* ordered Sn₀.₅Ge₀.₅ (space group Imm2), (010) surface plane, film thickness: 6.6 Å, termination: H: GGA-PBEsol EA 3.64 eV
* 3C-SiC (space group F-43m), (110) surface, 7.7 Å film, hydrogen-capped: PBEsol+D3 EA 3.19 eV
* In₃NAs₂ (space group Imm2), (100) surface plane, 8.0 Å thick film: PBE+D3(BJ) EA 4.26 eV
* Si₃CGe₂ (space group I4̄m2), (100) surface plane, 3.6 Å thick film: GGA-PBE EA 4.08 eV
* Sb₂SSeTe, V_Te⁰ defect (6-fold site) in a sheet, periodic cell with 20 atoms: GGA-PBEsol (remark: doubtful) EA 4.62 eV
* wurtzite ZnS, (112̄0) surface plane, 9.5 Å thick film: HSE06@PBE EA 3.12 eV; vs lab value: ZnS (cubic, F-43m): electron affinity = 3.9 eV (298 K)
* ordered In₀.₄Ga₀.₆As (space group R3m), (112̄0) surface plane, 4.1 Å thick film: r2SCAN+D3(BJ) EA 3.60 eV
* Mg₂CdZn₂Te₅ (space group Imm2), (010) surface plane, 6.7 Å thick film: r2SCAN meta-GGA EA 3.41 eV
* GaTeCl (space group Pnnm), sheet, 2 layers: PBE+D3 EA 4.23 eV
* chalcopyrite CuGaSe2 (space group I-42d), (110) surface, 8.0 Å film: RPBE EA 3.86 eV; vs lab value: CuGaSe2 (I-42d): electron affinity = 4 eV
* ScBiSb2Te6, neutral Te vacancy (site 2 of 6) in a sheet, 20-atom cell: HSE06 hybrid DFT (remark: doubtful) EA 4.50 eV
* Sb₆SSe₄Te₄ (space group Cm), atomically thin sheet, thickness of 2 layers: rVV10 (remark: doubtful) EA 5.09 eV